| crystal | space group | system | functional | remark | result |
|---|---|---|---|---|---|
| Sr₂H₃I | #164 | - | DFT-r2SCAN | - | band center of the strongest IR absorption 474 cm^-1; highest infrared intensity among the vibrational modes 6464 km/mol; IR intensity summed over all modes 10907 km/mol; highest polar LO phonon frequency 1024 cm^-1 |
| cesium hexafluoroplatinate(IV) (Cs₂PtF₆) | #164 | valence-band holes | HSE06+SOC | The holes are so heavy that they may hop rather than move in bands, which the calculation assumes | absolute Seebeck coefficient S(T = 900 K) at doping level N = 1e+18 cm⁻³ 810 μV K⁻¹; absolute Seebeck coefficient S(T = 900 K) at doping level N = 1e+19 cm⁻³ 612 μV K⁻¹; absolute Seebeck coefficient S(T = 900 K) at doping level N = 1e+20 cm⁻³ 414 μV K⁻¹; absolute Seebeck coefficient S(T = 900 K) at doping level N = 1e+21 cm⁻³ 209 μV K⁻¹ |